decomposition of adsorbed cyclo[CH₂CH₂CH₂CH₂CH₂] to adsorbed cyclo[CH₂CH₂CH₂CH₂CH] and adsorbed H on Si-terminated IrSi(011) (cell axes b < a < c) by RPBE//rev-vdW-DF2 (remark: the reactant is unbound in this method, so this means little) => ETS − EIS, with the adsorbed reactant as initial state 1.11 eV
low-density a-InGaZnO₄ model with ρ = 5.53 g·cm⁻³, Ga atom (bonded to 4 O and 1 H; to 4 O without the defect; 1.80 Å from the defect) at interstitial H (charge -1; as H on metal; nearest metals Zn at 1.7 Å, Ga at 1.8 Å, Zn at 2.2 Å, Ga at 2.9 Å and Ga at 3.1 Å) by DFT (r2SCAN) (remark: not checked against measurements; a learned potential made the glass; usually not the lowest form at this charge; without the cell's charged background, about 0.2 eV higher per unit of positive charge; with the core hole its sign may differ) => initial-state Ga 1s core-level shift (CLS) from the mean Ga binding energy in the defect-free film -0.08 eV, ΔEB(Ga 1s, initial state) with respect to the same site in the defect-free cell -0.03 eV
amorphous Ga-Zn oxide (Ga:Zn = 1:2), Zn atom (neighbours O at 1.93, 1.96, 2.03 and 2.17 Å; nearest metal Zn at 3.02 Å; 4.6 Å from the defect) at an O vacancy (charge +1; the missing O was bonded to 4 Zn; nearest metals Zn at 1.8 Å, Zn at 2.0 Å, Zn at 2.1 Å, Ga at 2.9 Å and Zn at 3.0 Å) by HSE06 on r2SCAN geometries (remark: not checked against measurements; a learned potential made the glass; the isotropic part lacks core polarization; this form is never the stable one in HSE06) => ⁶⁷Zn Fermi contact coupling constant 12.9 MHz, smallest-magnitude ⁶⁷Zn A-tensor principal component 12.3 MHz, principal ⁶⁷Zn HFCC (middle in magnitude) 12.7 MHz, ⁶⁷Zn hyperfine coupling Azz (largest-magnitude principal value) 13.9 MHz
amorphous In-Ga-Zn oxide (In:Ga:Zn = 2:1:2), Ga atom (bonded to 4 O at 1.84 to 1.97 Å), defect-free, quenched sample 3 by r2SCAN with semicore states (remark: such values missed their lab check; a learned potential made the glass) => gallium-71 quadrupolar coupling C_Q 29.9 MHz
gaseous BH(NH3)⁺, doublet, cation of: amminehydridoboron by ωB97X-D3(BJ) => zero-point vibrational energy (ZPVE) 1.326 eV, smallest harmonic wavenumber 123 cm⁻¹, maximum harmonic vibrational wavenumber 3477 cm⁻¹
reaction BH₃* + Cl* → BH₂* + HCl* on the Ni(111) surface by rev-vdW-DF2 (remark: not checked against measurements) => ΔE of reaction with adsorbates at infinite separation 1.62 eV
a-InGaZnO (In:Ga:Zn = 5:1:6), O atom (neighbours Zn at 1.93 Å (which has 4 O), Zn at 1.94 Å (5 O), Zn at 1.94 Å (4 O), Zn at 2.10 Å (5 O)), sample 1, generated by quenching, no defect introduced by HSE06 ΔSCF on r2SCAN geometries (remark: not checked against measurements; a learned potential made the glass) => O 1s core-level shift (CLS) from the mean O binding energy in the pristine film -0.07 eV
HfO2/SiO2 on Si(001) (model 2), O atom (bonded to 2 Si at 1.60 to 1.61 Å with an angle of 140°; 1.9 Å into the amorphous SiO2 from the SiO2/HfO2 interface nearest the channel's upper face) in a stack by HSE06 ΔSCF (remark: atoms' shifts narrowly missed their lab check; one small model of the interface) => ΔBE(O 1s) vs. the interior mean of the a-SiO₂ on the channel's top surface 0.18 eV
α-quartz SiO₂, Ir_Si, charge -3, spin 1, about C1 symmetry, nucleus: Si with 4 O at 1.56 to 1.65 Å, 3.36 Å from the atom with the most spin by hybrid DFT (HSE06) (remark: the ground state is unsure) => ∫(ρ↑ − ρ↓) dV over the atom's Voronoi cell 0.011 electrons, s-projected spin magnetization within the atom's PAW sphere 0.001 electrons, Np↑ − Np↓ in the atom's PAW sphere 0.004 electrons, integrated d spin density inside the atomic PAW sphere 0.004 electrons
gas-phase ion-pair formation e⁻ + Ir(C5Me5)(cod) → Ir(C5Me5)⁻ + cod⁺ + e⁻, cod: 1,5-cyclooctadiene by B2GP-PLYP-D3(BJ)//ωB97X-D3(BJ) (remark: not checked against measurements) => thermochemical threshold at 0 K 13.29 eV
α-Al2O3 (R-3c), interstitial C, net spin 1 μB at charge +1 and 0 μB at charge 0, in a metastable form at charge +1 by DFT (r2SCAN) (remark: one charge is never the lowest (negative U); such barriers missed their lab check, and real ones can be far lower) => classical barrier to electron trapping by the defect in charge state +1, from configuration-coordinate curves 1.27 eV, nonradiative electron capture barrier in the Marcus approximation, charge state +1 before capture 1.36 eV, classical hole-capture energy barrier from the crossing of the configuration-coordinate curves, initial charge 0 0.59 eV, Marcus activation energy for hole capture by the defect in charge state 0 0.45 eV
diamond cubic Si, Fᵢ by DD-RSH-CAM (remark: a lower state may be missing; this method missed its lab check) => maximum stable charge state 1 e, lowest stable defect charge state -1 e
Ir(111)-(2×2) with 0.25 ML of O in fcc sites, Hf atom (in HfI3; bonded to 3 I, and to 2 O and 2 Ir of the surface) of reacted HfI4 (split into HfI3 (on Ir and O) and I (on Ir)), surface coverage 0.98 nm⁻² by r2SCAN on r2SCAN+rVV10 geometries (remark: other products may be lower) => Bader atomic charge q(Hf) in the electronic ground state 2.18 e, Bader charge on Hf in the core-hole state, including the charge of the hole 2.02 e, change in adsorbate Bader electron population from the ground state to the core-hole state (overestimates electron transfer) 0.98
metal–ferroelectric–metal stack (P4mm PbTiO₃ (001) film, IrAl (001) electrodes with Ir termination, short-circuited), 16 cation planes thick, ending in TiO2 below and PbO above, CsCl-type IrAl strained to fit the film, abrupt single-domain model, polarized toward the top interface by TASK on r2SCAN+rVV10 geometries (remark: not checked against measurements; the electrode is strained by up to 8.3%) => out-of-plane electric field Ez inside the film (negative if antiparallel to P) -0.3 MV/cm
unimolecular decomposition of the free MoO₂Cl₂ cation to Cl + MoO₂Cl⁺ by ωB97M-V//ωB97X-D3(BJ) (remark: not checked against measurements) => ΔE_diss(0 K) 1.87 eV
a parallel bilayer of PtSe2 on GaSe in AbbA CaB stacking, sites lettered from the bottom, anions in capitals, strained to a common lattice by rev-vdW-DF2 with spin-orbit coupling (remark: not checked against measurements) => vacuum-aligned VBM (upper-side vacuum as zero, at 0.25 of the Γ-to-K path) -5.545 eV, share of the VBM partial charge density in layer 1 from the bottom 35 %, share of the VBM partial charge density in layer 2 from the bottom 65 %, CBM energy vs. the upper vacuum level (at 0.48 of Γ→M) -4.548 eV, layer-projected weight of the conduction band minimum (CBM) on layer 1 from the bottom 6 %, layer-projected weight of the conduction band minimum (CBM) on layer 2 from the bottom 94 %
diffusion of the Al self-interstitial along the metastable form of the coincidence interface of Al3Sc(111) with N-terminated wurtzite AlN(000-1), coincidence-site match of 4:13 surface cells, θ = 13.9°, AlN strain 3.2%, 3.2% by RPBE (remark: the same calculation in r2SCAN missed its lab check; an idealized interface; the clean interface may be only metastable) => defect segregation energy with respect to bulk Al₃Sc (negative = bound) -2.72 eV
Ru(0001) (clean surface), reaction HfCp(NMe2)3 → C11H22HfN3* + H* (by C-H scission; HfCp(NMe2)3 = (cyclopentadienyl)tris(dimethylamido)hafnium), 1.01 nm² surface unit cell by r2SCAN+rVV10 (remark: not checked against measurements) => reaction energy from the separated reactants to the adsorbed products -4.08 eV
TS(Co(CH₂CHCH₂)(CO)₂ + Si₂H₆ → Co(CH₂CHCH₂)(SiH₃)₂(CO)₂, gas-phase oxidative addition), singlet PES by ωB97X-D3(BJ) => Si–Si distance of the bond being broken 2.38 angstrom, Mayer bond index of the cleaving Si–Si bond 0.86, Co-Si distance (shorter forming bond) 2.72 Å, Co-Si Mayer bond order (shorter forming bond) 0.20, Co-Si distance (longer forming bond) 2.84 Å, Co-Si Mayer bond order (longer forming bond) 0.18
a-InGaZnO (In:Ga:Zn = 2:1:1), O atom (bonded to 2 In and 1 Ga; 2.92 Å from the defect) at interstitial H (charge -1; as H on metal; nearest metals Ga at 1.8 Å, In at 2.1 Å, Zn at 2.6 Å, Zn at 2.7 Å and In at 3.0 Å) by DFT (r2SCAN) (remark: such values missed their lab check; a learned potential made the glass; usually not the lowest form at this charge) => C_Q (e²qQ/h) of ¹⁷O 3.92 MHz, quadrupole asymmetry parameter η 0.35
gas-phase reaction Mo(OiPr)6 → Mo(OH)(OiPr)5 + propene by transition-state theory on r2SCAN-D4//PBE0-D3(BJ) (remark: not checked against measurements) => common logarithm of the unimolecular rate coefficient in the high-pressure limit (s⁻¹), 200 °C -10.6, common logarithm of the unimolecular rate coefficient in the high-pressure limit (s⁻¹), 300 °C -6.3, common logarithm of the unimolecular rate coefficient in the high-pressure limit (s⁻¹), 400 °C -3.3
Ruddlesden-Popper Sr3Ti2O7, (001) film at -1% biaxial strain, space group I4/mmm, the ideal Ruddlesden-Popper cell's axes a ≤ b by PBEsol on r2SCAN+rVV10 geometries (remark: not checked against measurements) => a-axis Born effective charge averaged over the O atoms -3.10 e, average Born effective charge of O along the b axis -3.10 e, avg. O Born effective charge (BEC, cc component) -2.78 e
interstitial B at the coincidence interface of NiAl(110) with Ru(0001), one solute atom per 0.93 nm², matched at 8:15 surface cells, rotated by 30°, Ru strained by -0.2% and -2.2% by RPBE (remark: the same calculation in r2SCAN missed its lab check; an idealized interface, with no sites tried inside the Ru; the conductor would break within itself first) => change in Griffith work of interfacial separation per solute atom (Rice-Wang, negative if embrittling), solute on the ruthenium fracture surface 0.28 eV
subsurface interstitial O under the Co/Si-terminated CoSi(100) surface, 1.3 O atoms/nm², most stable site up to 2.15 Å deep by r2SCAN+rVV10 on rescaled rev-vdW-DF2 geometries (remark: the same calculation in rev-vdW-DF2 missed its lab check on pure metals; the slab may have a lower magnetic state) => relative energy vs. surface O 2.94 eV